First-principles data

We ran rev-vdW-DF2 on Nb3Mo5 (Cmmm, No. 65) and found that its energy of formation is -0.11 eV/atom.